Task: estimate the PBEsol on HSE06 geometries result for the Ti_In–O_i complex in cubic diindium trioxide (+2 charge state, spin-1/2, at the In site with 6 O neighbors at an average distance of 2.19 Å, near-C1 symmetry).
Answer: N↑ − N↓ summed over all In atoms 0.00 electrons, N↑ − N↓ summed over all O atoms 1.02 electrons and N↑ − N↓ summed over all Ti atoms -0.02 electrons